First-principles data

Crystal; Symmetry; Functional; Remark; Result; measured
Ba2Ag5CmS6; C2/m; r²SCAN; -; "Bader volume averaged over Ag sites 20.1 Å^3; Bader volume averaged over Ba sites 26.1 Å^3; average QTAIM atomic volume of Cm 19.6 Å^3; Bader volume averaged over S sites 26.2 Å^3"; -
AlIn3Sr6; P21/m; r²SCAN; -; "Fermi-level DOS projected onto Sr 4d orbitals (per eV per Sr atom) 0.24; Fermi-level DOS projected onto In 5s orbitals (per eV per In atom) 0.014; Fermi-level DOS projected onto In 5p orbitals (per eV per In atom) 0.23; Fermi-level DOS projected onto Al 3p orbitals (per eV per Al atom) 0.64"; -
BiPb2NaBr8; P2/m; r²SCAN+rVV10; -; energy separation between the two highest valence bands 0.33 eV; -
Sn4AuCo; P4/mmm; r²SCAN; -; bulk modulus B0 80 GPa; -
C6H15F4NS; P-1; r²SCAN+rVV10; -; energy separation between the two highest valence bands 0.00 eV; -
HfNb5C4; C2/m; r²SCAN; -; calculated band gap with SOC 0.00 eV; -
RbVO(P2O7); P21/c; r²SCAN; -; "O 2p orbital occupancy per atom 4.9; barycentre of the filled part of the O 2p band referenced to the valence band edge Ev -2.81 eV"; -
Y8Si5As; I-4; r²SCAN; -; "Y 4d orbital occupancy per atom 2.0; normalized first moment of the occupied Y 4d projected density of states about EF -2.49 eV; Si 3p orbital occupancy per atom 3.2; normalized first moment of the occupied Si 3p projected density of states about EF -2.13 eV; As 4s orbital occupancy per atom 1.5; normalized first moment of the occupied As 4s projected density of states about EF -11.34 eV"; -
Ca3Ni2Zn2Sb4; P-3m1; r²SCAN; -; "resistivity–mean free path product along the worst axis 819 ×10⁻¹⁶ Ω m²; spin polarization P of the electric current -11 %"; -
GaYbCsS3; Cmcm; r²SCAN+rVV10; -; "absolute value of eQV_zz/h at the gallium nucleus 30.8 MHz; frequency of the uppermost Ga NQR line 16.4 MHz"; -
Sr2CuRuO6; Cm; r²SCAN; -; effective mass of electrons 3.70 m_0; -
CoAcGeH; P4/nmm; r²SCAN; -; net spin moment 0.00 Bohr magnetons per atom; -
Ti5Si3B; P63/mcm; r²SCAN; -; "interband part of Im ε(ω) at a photon energy of 0.5 eV 40; interband part of Im ε(ω) at a photon energy of 0.75 eV 34; interband part of Im ε(ω) at a photon energy of 1 eV 30; interband part of Im ε(ω) at a photon energy of 1.25 eV 18; interband part of Im ε(ω) at a photon energy of 1.5 eV 17; interband part of Im ε(ω) at a photon energy of 2 eV 21"; -
EuSnP; P4/nmm; r²SCAN+rVV10; -; "Vzz(P) 7.93 ×10²¹ V/m²; EFG asymmetry parameter η at the P site 0.00"; -
C14H14S2; P21; r²SCAN+rVV10; -; "stiffness coefficient c11 15.1 GPa; stiffness coefficient c12 7.8 GPa; stiffness coefficient c13 6.6 GPa; stiffness coefficient c22 14.3 GPa; stiffness coefficient c23 7.4 GPa; stiffness coefficient c33 19.5 GPa"; -
C11H9AgCl4N2O2; P21; r²SCAN+rVV10 shifted to the HSE06 gap; -; "static refractive index n(0) 1.83; optical permittivity ε_opt 3.34; real part of the complex refractive index at 589 nm 1.88; Δn (long-wavelength limit) 0.214; 589 nm birefringence 0.231; Abbe value 22"; -
FeCrB; Fmmm; r²SCAN; metallic, and in good metals electrons carry most of the heat; "bulk-to-shear modulus ratio 1.40; compressional wave velocity 7.89 km/s; shear-wave speed cs 4.77 km/s; Debye sound velocity vD 5.27 km/s; θ_Debye 748 K; minimum lattice thermal conductivity 2.2 W/m·K"; -
Ag3Pt; C2/m; r²SCAN; -; average interband dielectric loss factor ε″ over the 800–2500 nm band 22; -
Te3Cl2; P21/c; r²SCAN+rVV10; -; heat of formation -0.42 eV per atom; formation enthalpy = -154 kJ/mol (298 K, e.m.f. of galvanic cells)
β-BiI; C2/m; r²SCAN+rVV10 shifted to the HSE06 gap; -; "refractive index at 589 nm normal to the bc plane 3.64; b-axis refractive index at 589 nm 3.85; refractive index at 589 nm for light polarized along c 3.93"; -
CoLaCaO4; I4mm; r²SCAN+U; -; net spin moment 0.00 Bohr magnetons per atom; -
Pd2TiZr3; P4mm; r²SCAN; -; "ωp 4.14 eV; vF,rms 4.34 ×10⁵ m/s; product of resistivity and mean free path 13.2 ×10⁻¹⁶ Ω m²; ωp,min 3.61 eV; max. plasma freq. 4.38 eV; resistivity–mean free path product along the best axis 11.9 ×10⁻¹⁶ Ω m²"; -
SnInMg3; P21/m; r²SCAN; -; "ωp 5.86 eV; vF,rms 9.17 ×10⁵ m/s; product of resistivity and mean free path 14.2 ×10⁻¹⁶ Ω m²; ωp,min 4.52 eV; max. plasma freq. 6.50 eV; resistivity–mean free path product along the best axis 11.7 ×10⁻¹⁶ Ω m²"; -
TlCuIO6; P312; HSE06; -; calculated electronic band gap 0.26 eV; -
ThCu2AgCl8; P-1; HSE06; -; highest Cu on-site moment magnitude within atom-centered spheres 0.35 Bohr magnetons; -
Zn9Hf2Sc; R-3m; r²SCAN; -; "shear modulus μ 60.4 GPa; elastic modulus 153 GPa; Poisson ratio (ν) 0.27; ρ_calc 8.67 g cm⁻³; incompressibility K 110 GPa; Ranganathan–Ostoja-Starzewski anisotropy index 0.02"; -
GaIrV; Cmcm; r²SCAN; -; volume per atom 13.8 Å3/atom; -
C12H12CdI2N2; C2/c; r²SCAN+rVV10 shifted to the HSE06 gap; -; "static refractive index n(0) 1.95; optical permittivity ε_opt 3.79; real part of the complex refractive index at 589 nm 2.05; Δn (long-wavelength limit) 0.017; 589 nm birefringence 0.081; Abbe value 9.3"; -
Mo2NpLi2O10; P-1; r²SCAN; -; "separation of the two highest valence bands in the VBM spin channel 1.18 eV; magnitude of the VBM offset between spin channels 0.92 eV"; -
SnBi2CaO8; Cmmm; r²SCAN; -; "Bader volume averaged over Ca sites 11.1 Å^3; Bader volume averaged over Bi sites 13.1 Å^3; Bader volume averaged over Sn sites 10.1 Å^3; Bader volume averaged over O sites 14.4 Å^3"; -
AlInCs2Cl6; Fm-3m; r²SCAN+rVV10 shifted to the HSE06 gap; -; "direct absorption edge (α = 10 μm⁻¹) 4.01 eV; 589 nm absorption coefficient due to k-conserving transitions 0.00 per μm; maximum theoretical PV efficiency for a 0.5-micrometer-thick absorber (direct absorption only) 0.0 %"; -
Ca3YMn3O15B4; Pm; r²SCAN+U; -; "energy above the convex hull 17 meV per atom; ρ_calc 3.80 g cm⁻³"; -